Calculated properties

r²SCAN gives Cd substituting for Zr in ZrC (zirconium(IV) carbide) (Fm-3m, No. 225) (remark: not checked against measurements) a Cd impurity formation energy, referenced to bulk Cd and bulk Zr of 6.99 eV.

optB86b-vdW on r2SCAN geometries predicts that interstitial Nb in Ta2AlC (P63/mmc) (remark: not checked against measurements; it pushes an atom of Al off its site) has a solution energy of Nb relative to bulk Nb of 2.77 eV.

PBEsol on r2SCAN geometries gives Os substituting for Si in NbSi$_{2}$ (niobium disilicide) (P6$_{2}$22, No. 180) (rich limits from the elemental reference phases or the onset of spontaneous vacancy formation, neglecting secondary compound phases) (remark: not checked against measurements) a dissolution energy of Os from bulk Os (Nb-rich) of 1.49 eV and a dissolution energy of Os from bulk Os (Si-rich) of 2.48 eV.

r²SCAN gives Ca on Al's site in NiAl (Pm-3m) (rich limits set by the pure elements or spontaneous vacancies, ignoring other compounds) (remark: not checked against measurements) a dissolution energy of Ca from bulk Ca (Ni-rich) of 1.61 eV and a dissolution energy of Ca from bulk Ca (Al-rich) of 2.66 eV.

r²SCAN predicts that amorphous SiOₓ (x = 1.5) containing one interstitial Ni atom (charge state +2, E$_{F}$ at midgap, averaged over the lowest-energy site of each cell) (remark: not checked against measurements; the glass is a bond-switching model) has a solution energy relative to bulk Ni of 4.85 eV and a solution energy referenced to the isolated Ni atom of 0.26 eV.

PBEsol on r2SCAN geometries gives Au interstitial in a-HfO$_{2}$ (charge state +2, E$_{F}$ at midgap, averaged over the lowest-energy site of each cell) (remark: not checked against measurements; a learned potential made the glass; the glass settled further in some cells; this method may prefer other sites) a solution energy relative to bulk Au of 3.67 eV and a solution energy referenced to the isolated Au atom of -0.06 eV.

RPBE on rescaled r2SCAN geometries predicts that one N atom captured by the Ni monovacancy in Ni$_{3}$Al (trinickel aluminide) (Pm-3m, No. 221) (N adjacent to 5 Ni, relative to the vacancy-free host and N$_{2}$ gas, pure Ni as reservoir for the removed Ni) (remark: not checked against measurements; run without spin, though r2SCAN would give the crystal moments) has an E$_{sol}$ (no ZPE) of 1.31 eV and a solution energy including r2SCAN zero-point energy of 1.35 eV.

HSE06 on r2SCAN geometries gives a single W impurity atom in a bond-switched amorphous SiO$_{2}$ network at ordinary density (charge state 0, averaged over the lowest-energy site in each cell) (remark: not checked against measurements; the glass is a bond-switching model) a solution energy referenced to the isolated W atom of -1.68 eV.

RPBE on r2SCAN geometries gives Zn substituting for N in Ta$_{4}$N$_{5}$ (I4/m, No. 87) (lowest-energy inequivalent site) (remark: not checked against measurements) a heat of solution of zinc (references: bulk Zn, N$_{2}$) of 3.68 eV.

RPBE on rescaled r2SCAN geometries gives N trapped at a vacancy in Re (P63/mmc) (N next to 5 Re, including the vacancy's formation, N taken from N2 gas) (remark: not checked against measurements) an E$_{sol}$ (no ZPE) of 2.79 eV and a solution energy including r2SCAN zero-point energy of 2.82 eV.

optB86b-vdW on r2SCAN geometries predicts that Ge substituting for Ir in IrSi (iridium monosilicide) (Pnma, No. 62) (rich limits from the elemental reference phases or the onset of spontaneous vacancy formation, neglecting secondary compound phases) (remark: not checked against measurements) has a dissolution energy of Ge from bulk Ge (Ir-rich) of 1.84 eV and a dissolution energy of Ge from bulk Ge (Si-rich) of 0.54 eV.

RPBE on rescaled r2SCAN geometries gives one F atom captured by the Ti monovacancy in Ti$_{2}$AlC (P6$_{3}$/mmc, No. 194) (F with 3 Ti neighbors, one Al vacates its site to form the antisite Al_Ti, incl. vacancy formation, μ_F from F$_{2}$(g), μ_Ti from pure Ti) (remark: not checked against measurements) an E$_{sol}$ (no ZPE) of -0.15 eV and a solution energy including r2SCAN zero-point energy of -0.12 eV.

RPBE on r2SCAN geometries gives Co substituting for Nb in NbAl$_{3}$ (niobium trialuminide) (I4/mmm, No. 139) (remark: not checked against measurements) a Co impurity formation energy, referenced to bulk Co and bulk Nb of 1.51 eV.

PBEsol on r2SCAN geometries predicts that In substituting for N in MoN (molybdenum mononitride) (Pnma, No. 62) (remark: not checked against measurements; the perfect host can distort, which makes this less sure) has a heat of solution of indium (references: bulk In, N$_{2}$) of 9.17 eV.

PBEsol on rescaled r2SCAN geometries gives a P interstitial defect in Ni$_{3}$Si (trinickel silicide) (Pm-3m, No. 221) (P at its most stable position, relative to P2 gas) (remark: not checked against measurements; the small cell strains the interstitial, raising its energy) an E$_{sol}$ (no ZPE) of 1.67 eV and a solution energy including r2SCAN zero-point energy of 1.72 eV.

RPBE on r2SCAN geometries predicts that an extra Re atom in amorphous Mo2C (relaxed from the largest voids, mean over sites) (remark: not checked against measurements; a learned potential made the glass) has a solution energy relative to bulk Re of 1.26 eV.

r²SCAN predicts that one He atom captured by the Ta monovacancy in TaN (tantalum(III) nitride) (P-62m, No. 189) (Ta vacancy plus He, lowest of the inequivalent sites, 6 N and 2 Ta around it, vacancy formation energy included, He relative to He gas, removed Ta relative to pure Ta) (remark: not checked against measurements) has an E$_{sol}$ (no ZPE) of 4.08 eV and a dissolution energy including zero-point vibrational energy of 4.18 eV.

RPBE on r2SCAN geometries predicts that a Be interstitial defect in Ta (elemental tantalum) (P4$_{2}$/mnm, No. 136) (remark: not checked against measurements) has a solution energy of Be relative to bulk Be of 1.36 eV.

r2SCAN on r2SCAN+rVV10 geometries gives one triplet O2 molecule in Nb$_{2}$O$_{5}$ in the amorphous state (energetically preferred site in one glass model, centered 2.87 Å from the nearest atom of the unperturbed network, closest approach O–O at 2.92 Å) (remark: not checked against measurements; a learned potential made the glass; the search can miss sites where the gas takes an electron or reacts) a solution energy (relative to the free gas, negative if bound) of -0.05 eV.

rev-vdW-DF2 on r2SCAN+rVV10 geometries predicts that one NH3 molecule in amorphous Si$_{40}$O$_{70}$ cell representing SiOₓ at x = 1.75 (min.-energy site, 1 cell, d(center–nearest atom) = 2.29 Å in pristine glass, min. contact d(H···O) = 1.94 Å) (remark: not checked against measurements; the glass is a bond-switching model) has a solution energy (relative to the free gas, negative if bound) of -0.57 eV.

r2SCAN+rVV10 predicts that one triplet O2 molecule in amorphous GeS2 (at one cell's lowest site, centred 3.1 Å from the nearest atom of the undisturbed glass, closest contact O to S 3.09 Å) (remark: not checked against measurements; a learned potential made the glass; the search can miss sites where the gas takes an electron or reacts) has a solution energy (relative to the free gas, negative if bound) of -0.18 eV and a zero-point correction to the dissolution energy of 0.02 eV.

optB86b-vdW on r2SCAN geometries predicts that In substituting for Co in CoSi$_{2}$ (cobalt disilicide) (Fm-3m, No. 225) (remark: not checked against measurements) has an In impurity formation energy, referenced to bulk In and bulk Co of 4.12 eV.

RPBE on r2SCAN geometries gives Ir on P's site in MoP (P-6m2) (rich limits set by the pure elements or spontaneous vacancies, ignoring other compounds) (remark: not checked against measurements) a dissolution energy of Ir from bulk Ir (Mo-rich) of 2.42 eV and a dissolution energy of Ir from bulk Ir (P-rich) of 3.67 eV.

r²SCAN gives Ir substituting for C in NbC (columbium carbide) (Fm-3m, No. 225) (rich limits from the elemental reference phases or the onset of spontaneous vacancy formation, neglecting secondary compound phases) (remark: not checked against measurements) a dissolution energy of Ir from bulk Ir (Nb-rich) of 4.15 eV and a dissolution energy of Ir from bulk Ir (C-rich) of 4.21 eV.

optB86b-vdW on r2SCAN geometries gives a Nb interstitial defect in MoSi$_{2}$ (moly disilicide) (I4/mmm, No. 139) (remark: not checked against measurements; may not be converged with the cell's size; it pushes an atom of Mo off its site) a solution energy of Nb relative to bulk Nb of 6.72 eV.

optB86b-vdW on r2SCAN geometries gives Zr substituting for Ru in Ru$_{2}$Al$_{3}$ (I4/mmm, No. 139) (remark: not checked against measurements) a Zr impurity formation energy, referenced to bulk Zr and bulk Ru of 1.43 eV.

r2SCAN+rVV10 on r2SCAN geometries predicts that an extra W atom in phosphosilicate glass with one P to eight Si (charge +2, Fermi level at mid-gap, mean over cells' lowest sites) (remark: not checked against measurements; the glass is a bond-switching model) has a solution energy relative to bulk W of 5.55 eV and a solution energy referenced to the isolated W atom of -2.80 eV.

PBEsol on r2SCAN geometries predicts that Ir substituting for Si in TaSi$_{2}$ (tantalum disilicide) (P6$_{2}$22, No. 180) (remark: not checked against measurements) has an Ir impurity formation energy, referenced to bulk Ir and bulk Si of 1.10 eV.

PBEsol on r2SCAN geometries predicts that an interstitial iridium impurity in amorphous hydrogenated carbon (a-C:H, 36% H) (charge state +1, E$_{F}$ at midgap, averaged over the lowest-energy site of each cell) (remark: not checked against measurements; the glass is a bond-switching model; charge or spin leaves the guest in some cells) has a solution energy relative to bulk Ir of 3.13 eV and a solution energy referenced to the isolated Ir atom of -5.25 eV.

RPBE on rescaled r2SCAN geometries predicts that one S atom captured by the Ni monovacancy in Ni$_{2}$Al$_{3}$ (P-3m1, No. 164) (sulfur absorbed from gaseous S$_{2}$ at a site bordered by 7 Al, counting the cost of creating the vacancy by moving one Ni to its elemental phase) (remark: not checked against measurements) has an E$_{sol}$ (no ZPE) of 1.50 eV and a solution energy including r2SCAN zero-point energy of 1.53 eV.

RPBE on r2SCAN geometries gives Hf substituting for Ni in Ni$_{2}$Si (dinickel silicide) (Pnma, No. 62) (most favorable crystallographically distinct site, rich conditions limited only by the pure elements or spontaneous vacancies, no other intermetallics or compounds included) (remark: not checked against measurements) a dissolution energy of Hf from bulk Hf (Ni-rich) of 0.71 eV and a dissolution energy of Hf from bulk Hf (Si-rich) of -0.06 eV.

RPBE on rescaled r2SCAN geometries gives a S interstitial defect in VSi$_{2}$ (vanadium disilicide) (P6$_{2}$22, No. 180) (S incorporated from H$_{2}$S with loss of H$_{2}$, at its preferred site coordinated to 4 Si and 4 V) (remark: not checked against measurements) an E$_{sol}$ (no ZPE) of 5.61 eV and a solution energy including r2SCAN zero-point energy of 5.54 eV.